Simulation summary

When interstitial P diffusion in CuAl$_2$ in No. 140 is calculated with PBEsol on rescaled r2SCAN geometries (remark: not checked against measurements), the migration barrier for diffusion along [001] (without zero-point energy) is 0.38 eV and the migration barrier for diffusion along [001] (with zero-point energy from r2SCAN) is 0.36 eV.